{"formula": "(100) Ba2Sr6Ca surface", "sg": "C2/m, monoclinic", "case": "12.5 Å thick film", "xc": "MACE-MPA-0 (machine-learned potential)", "surface energy [J/m²]": 0.33}
{"formula": "(11-20) Al4N3P surface", "sg": "P3m1, trigonal", "case": "4.9 Å thick film", "xc": "optB88-vdW", "remark": "doubtful: it includes the strain energy of another functional's geometry", "surface energy [J/m²]": 1.39}
{"formula": "(110) Zr2Co2Sn surface", "sg": "Cmmm, orthorhombic", "case": "7.4 Å thick film", "xc": "PBEsol", "surface energy [J/m²]": 1.92}
{"formula": "(001) Mg3Zr4 surface", "sg": "I4/mmm, tetragonal", "case": "16.9 Å thick film", "xc": "PET-MAD-S 1.6 (machine-learned potential)", "surface energy [J/m²]": 0.83}
{"formula": "(100) calcium metagermanate perovskite surface", "sg": "Pnma, orthorhombic", "case": "10.6 Å thick film", "xc": "MACE-MPA-0 (machine-learned potential)", "surface energy [J/m²]": 1.04}
{"formula": "(001) IrBi2 surface", "sg": "C2/m, monoclinic", "case": "11.4 Å thick film", "xc": "vdW-DF", "remark": "doubtful: it includes the strain energy of another functional's geometry", "surface energy [J/m²]": 0.57}
{"formula": "(110) Ta2WMn surface", "sg": "Fm-3m, cubic", "case": "4.4 Å thick film", "xc": "HSE06", "remark": "doubtful: it includes the strain energy of another functional's geometry", "surface energy [J/m²]": 3.15}
{"formula": "(010) Ba6PtS5 surface", "sg": "C2/m, monoclinic", "case": "6.7 Å thick film", "xc": "r2SCAN", "surface energy [J/m²]": 0.81}
{"formula": "(001) ZrPtSi2 surface", "sg": "Cmcm, orthorhombic", "case": "5.9 Å thick film", "xc": "r2SCAN+SOC", "remark": "doubtful: it includes the strain energy of another functional's geometry", "surface energy [J/m²]": 1.65}
{"formula": "FeCo8", "sg": "I4/mmm", "case": "(100) surface, 14.8 Å film", "xc": "optPBE-vdW", "remark": "doubtful: it includes the strain energy of another functional's geometry", "surface energy [J/m²]": 2.61}
{"formula": "(100) BaLaNiRuO6 surface", "sg": "I-4, tetragonal", "case": "5.5 Å thick film", "xc": "PBEsol", "surface energy [J/m²]": 0.96}
{"formula": "(001) IrPtGe2 surface", "sg": "P21/m, monoclinic", "case": "18.6 Å thick film", "xc": "PBEsol", "surface energy [J/m²]": 1.68}
{"formula": "(001) dibarium silicide surface", "sg": "Pnma, orthorhombic", "case": "14.9 Å thick film", "xc": "PET-OMat-S (machine-learned potential)", "surface energy [J/m²]": 0.31}
{"formula": "Cd5S2Te3", "sg": "Imm2", "case": "(100) surface, 8.8 Å film", "xc": "LDA", "remark": "doubtful: it includes the strain energy of another functional's geometry", "surface energy [J/m²]": 0.36}
{"formula": "(001) MgB2C2 surface", "sg": "Pnnm, orthorhombic", "case": "6.9 Å thick film", "xc": "r2SCAN+D3(BJ)", "surface energy [J/m²]": 2.97}
{"formula": "CuSn2", "sg": "Pnma", "case": "(100) surface, 8.0 Å film", "xc": "HSEsol", "remark": "doubtful: it includes the strain energy of another functional's geometry", "surface energy [J/m²]": 0.72}
{"formula": "(100) AgCu2Al surface", "sg": "Pmmn, orthorhombic", "case": "6.4 Å thick film", "xc": "EAM (force field)", "surface energy [J/m²]": 1.23}
{"formula": "GaBP2", "sg": "P3m1", "case": "(11-20) surface, 7.0 Å film", "xc": "PBEsol", "surface energy [J/m²]": 0.55}
{"formula": "Zr2RhAu6", "sg": "C2/m", "case": "(100) surface, 12.0 Å film", "xc": "PBEsol", "surface energy [J/m²]": 1.48}
{"formula": "(110) V5MnFe4 surface", "sg": "P4/mmm, tetragonal", "case": "8.0 Å thick film", "xc": "MACE-MPA-0 (machine-learned potential)", "surface energy [J/m²]": 2.46}
{"formula": "Si2CSn", "sg": "Fmm2", "case": "(100) surface, 9.2 Å film", "xc": "PBEsol", "surface energy [J/m²]": 1.05}
{"formula": "(11-20) CsZnAs surface", "sg": "P-6m2, hexagonal", "case": "8.4 Å thick film", "xc": "PET-OMat-S (machine-learned potential)", "surface energy [J/m²]": 0.23}
{"formula": "(100) Cs2IrClBr5 surface", "sg": "I4mm, tetragonal", "case": "3.7 Å thick film", "xc": "MACE-MPA-0 (machine-learned potential)", "surface energy [J/m²]": 0.12}
{"formula": "(110) CaY2Cu surface", "sg": "P4/mmm, tetragonal", "case": "7.4 Å thick film", "xc": "PBEsol", "surface energy [J/m²]": 0.84}
{"formula": "Mg6Si2N", "sg": "Fm-3m", "case": "(111) surface, 4.9 Å film", "xc": "r2SCAN", "surface energy [J/m²]": 0.82}
{"formula": "(11-20) barium hexafluorotitanate surface", "sg": "R-3m, rhombohedral", "case": "11.1 Å thick film", "xc": "HISS+SOC", "remark": "doubtful: it includes the strain energy of another functional's geometry", "surface energy [J/m²]": 0.21}
{"formula": "(010) Ag3SF2 surface", "sg": "Immm, orthorhombic", "case": "7.3 Å thick film", "xc": "MS-B86bl", "remark": "doubtful: it includes the strain energy of another functional's geometry", "surface energy [J/m²]": 0.16}
{"formula": "BaZrIr", "sg": "P4/nmm", "case": "(100) surface, 14.0 Å film", "xc": "r2SCAN", "surface energy [J/m²]": 1.03}
{"formula": "(110) Hf5NbFe4 surface", "sg": "P4/mmm, tetragonal", "case": "6.6 Å thick film", "xc": "PBEsol", "surface energy [J/m²]": 2.35}
{"formula": "(010) CrPdAs surface", "sg": "Pnma, orthorhombic", "case": "7.5 Å thick film", "xc": "r2SCAN+rVV10", "surface energy [J/m²]": 1.50}
{"formula": "(10-10) BaTlSb surface", "sg": "P63mc, hexagonal", "case": "4.2 Å thick film", "xc": "HISS", "remark": "doubtful: it includes the strain energy of another functional's geometry", "surface energy [J/m²]": 0.65}
{"formula": "(110) MgLa2 surface", "sg": "P4/mmm, tetragonal", "case": "7.9 Å thick film", "xc": "SG4", "remark": "doubtful: it includes the strain energy of another functional's geometry", "surface energy [J/m²]": 0.83}